DFT results

According to GGA-PBE, GeSi3O8 in P3 (-1.5% isotropic strain within the (0001) plane) has a hole effective mass (harmonic mean over directions) of 1.942 m₀, an E_strain of 2.006 meV atom⁻¹ and an average in-plane stress (tensile positive) of -1.046 GPa.
According to GGA-PBE, Cd8Se2Te3S3 in Pm has a hole effective mass (harmonic mean over directions) of 0.158 m₀.
According to GFN1-xTB (tight binding), HfTi3O8 in Cm (+1.2% isotropic strain within the (001) plane) (remark: doubtful) has a hole effective mass (harmonic mean over directions) of 3.349 m₀, an E_strain of 2.478 meV atom⁻¹ and an average in-plane stress (tensile positive) of 2.889 GPa.
According to rVV10, SnGeSSe in Pm has a hole effective mass (harmonic mean over directions) of 0.318 m₀.
At the GGA-PBE level, Ga3AlO6 in Cm (+1.6% uniaxial strain along [010], other dimensions held) (remark: doubtful) shows a hole effective mass (harmonic mean over directions) of 3.876 m₀.
At the GGA-PBE level, Sc3AlN4 in R-3m (remark: doubtful: the gap is so narrow that the bands may be inverted) shows a hole effective mass (harmonic mean over directions) of 0.408 m₀.
At the r2SCAN+D3(BJ) level, Na6CdCl8 in Fm-3m (remark: doubtful) shows a hole effective mass (harmonic mean over directions) of 2.123 m₀.
According to r2SCAN+rVV10, InAlO3 in R3m (remark: doubtful) has a hole effective mass (harmonic mean over directions) of 1.495 m₀.
According to LAK, MgAl2O4 in R3m (-1% isotropic strain within the (0001) plane) has a hole effective mass (harmonic mean over directions) of 1.749 m₀, an E_strain of 3.077 meV atom⁻¹ and an average in-plane stress (tensile positive) of -4.890 GPa.
According to GGA-PBE, orthorhombic ZnGeN2 in Pna21 (+2% biaxial strain in the (001) plane, other dimensions held) has a hole effective mass (harmonic mean over directions) of 0.379 m₀, an E_strain of 10.95 meV atom⁻¹ and an average in-plane stress (tensile positive) of 7.331 GPa.
According to DFT-LDA, InGa2AlAs4 in Cm (uniaxially strained by +1.5% along [001], zero transverse strain) has a hole effective mass (harmonic mean over directions) of 0.069 m₀, an E_strain of 2.021 meV atom⁻¹ and a σ (uniaxial, tension positive) of 1.895 GPa.
At the DFT-LDA level, MoSSe in P3m1 (+1.5% isotropic strain within the (0001) plane) shows a hole effective mass (harmonic mean over directions) of 0.717 m₀.